Calculated properties

An O atom (bonded to 1 In, 2 Ga and 1 Zn; 3.07 Å from the defect) at an O vacancy holding one H (charge +1; as H on metal; the missing O was bonded to 1 In, 1 Ga and 1 Zn; nearest metals Ga at 2.0 Å, In at 2.1 Å, Zn at 2.7 Å, In at 3.1 Å and Ga at 3.4 Å) in a-InGaZnO4 obtained at a quenching rate of 270 K ps⁻¹ was studied in DFT (r2SCAN) (remark: such values missed their lab check; a learned potential made the glass), where its quadrupole coupling C_Q of ¹⁷O equals -2.15 MHz and its field-gradient asymmetry η equals 0.87.